First-principles data

Task: estimate the DFT-r2SCAN result for a Zn atom (neighbours O at 2.02, 2.10, 2.15 and 2.27 Å; H at 1.69 Å; nearest metal In at 3.01 Å; 1.69 Å from the defect) at an O vacancy holding two H (charge 0; as two H on metals; the missing O was bonded to 1 In and 3 Zn; nearest metals Zn at 1.8 Å, In at 2.1 Å, Zn at 2.1 Å, Zn at 2.6 Å and Zn at 3.5 Å) in amorphous InGaZnO_x (In/Ga/Zn molar ratio 1/1/2) (remark: not checked against measurements; a learned potential made the glass; with the core hole its sign may differ).
Answer: initial-state Zn 1s core-level binding energy shift relative to the Zn average in the defect-free film 0.45 eV and Zn 1s BE shift (initial state only, same atom, defective minus pristine) 0.38 eV

Task: estimate the DFT-r2SCAN result for a Zn atom (bonded to 4 O; to 5 O without the defect; 2.64 Å from the defect) at an O vacancy (charge 0; the missing O was bonded to 1 In and 3 Zn; nearest metals In at 1.7 Å, Zn at 1.7 Å, Zn at 1.7 Å, Zn at 2.6 Å and Zn at 3.3 Å) in amorphous In-Zn-O with In:Zn = 1:1 (remark: not checked against measurements; a learned potential made the glass; with the core hole its sign may differ).
Answer: initial-state Zn 1s core-level binding energy shift relative to the Zn average in the defect-free film 0.43 eV and Zn 1s BE shift (initial state only, same atom, defective minus pristine) 0.21 eV

Q: What does DFT-r2SCAN give for a Zn atom (bonded to 4 O; 3.53 Å from the defect) at an O vacancy (charge +2; the missing O was bonded to 1 In, 1 Ga and 1 Zn; nearest metals Zn at 2.4 Å, In at 2.5 Å, Ga at 2.7 Å, Zn at 3.0 Å and In at 3.2 Å) in low-density a-InGaZnO4 (ρ = 5.53 g/cm³) (remark: not checked against measurements; a learned potential made the glass; without the cell's charged background, about 0.2 eV higher per unit of positive charge; with the core hole its sign may differ)?
A: The initial-state Zn 1s core-level binding energy shift relative to the Zn average in the defect-free film is 0.06 eV and the Zn 1s BE shift (initial state only, same atom, defective minus pristine) is -0.07 eV.

Task: estimate the DFT-r2SCAN result for a Zn atom (bonded to 4 O; 2.74 Å from the defect) at an O vacancy holding one H (charge +1; as H on metal; the missing O was bonded to 2 In and 2 Zn; nearest metals In at 2.1 Å, Zn at 2.2 Å, In at 2.5 Å, Zn at 2.7 Å and Zn at 2.7 Å) in amorphous In-Zn-O with In:Zn = 1:3 (remark: not checked against measurements; a learned potential made the glass; without the cell's charged background, about 0.2 eV higher per unit of positive charge; with the core hole its sign may differ).
Answer: initial-state Zn 1s core-level binding energy shift relative to the Zn average in the defect-free film 0.22 eV and Zn 1s BE shift (initial state only, same atom, defective minus pristine) 0.25 eV

Q: What does DFT-r2SCAN give for a Zn atom (bonded to 4 O; 3.31 Å from the defect) at an O vacancy (charge +2; the missing O was bonded to 1 In and 3 Zn; nearest metals Zn at 2.2 Å, In at 2.4 Å, Zn at 2.8 Å, Ga at 3.0 Å and Zn at 3.0 Å) in amorphous In-Ga-Zn oxide (In:Ga:Zn = 1:3:6) (remark: not checked against measurements; a learned potential made the glass; without the cell's charged background, about 0.2 eV higher per unit of positive charge; with the core hole its sign may differ)?
A: The initial-state Zn 1s core-level binding energy shift relative to the Zn average in the defect-free film is 0.00 eV and the Zn 1s BE shift (initial state only, same atom, defective minus pristine) is 0.04 eV.

Q: What does DFT-r2SCAN give for a Zn atom (bonded to 4 O; 3.41 Å from the defect) at interstitial H (charge -1; as a hydroxyl; nearest metals Ga at 2.3 Å, Ga at 2.4 Å, Zn at 2.6 Å, Zn at 2.6 Å and Zn at 2.6 Å) in amorphous In-Ga-Zn oxide (In:Ga:Zn = 2:1:1) (remark: not checked against measurements; a learned potential made the glass; it may ionize in a larger cell; metals trap two of the electrons, and in HSE06 such forms are almost never as stable as charge +1; without the cell's charged background, about 0.2 eV higher per unit of positive charge; with the core hole its sign may differ)?
A: The initial-state Zn 1s core-level binding energy shift relative to the Zn average in the defect-free film is -0.29 eV and the Zn 1s BE shift (initial state only, same atom, defective minus pristine) is 0.17 eV.

Q: What does DFT-r2SCAN give for a Zn atom (bonded to 4 O; 3.61 Å from the defect) at interstitial H (charge -1; as a hydroxyl; nearest metals Ga at 2.5 Å, Zn at 2.6 Å, Zn at 2.6 Å, In at 2.6 Å and Zn at 2.7 Å) in amorphous InGaZnO_x (In/Ga/Zn molar ratio 1/1/4) (remark: not checked against measurements; a learned potential made the glass; it may ionize in a larger cell; metals trap two of the electrons, and in HSE06 such forms are almost never as stable as charge +1; without the cell's charged background, about 0.2 eV higher per unit of positive charge; with the core hole its sign may differ)?
A: The initial-state Zn 1s core-level binding energy shift relative to the Zn average in the defect-free film is 0.07 eV and the Zn 1s BE shift (initial state only, same atom, defective minus pristine) is -0.06 eV.

Q: What does DFT-r2SCAN give for a Zn atom (bonded to 4 O; 3.27 Å from the defect) at interstitial H (charge +1; as a hydroxyl; nearest metals Zn at 2.6 Å, In at 2.8 Å, Zn at 2.8 Å, In at 2.9 Å and Ga at 3.0 Å) in amorphous InGaZnO_x (In/Ga/Zn molar ratio 5/1/3) (remark: not checked against measurements; a learned potential made the glass; includes a lasting rearrangement of the glass; without the cell's charged background, about 0.2 eV higher per unit of positive charge; with the core hole its sign may differ)?
A: The initial-state Zn 1s core-level binding energy shift relative to the Zn average in the defect-free film is 0.36 eV and the Zn 1s BE shift (initial state only, same atom, defective minus pristine) is 0.18 eV.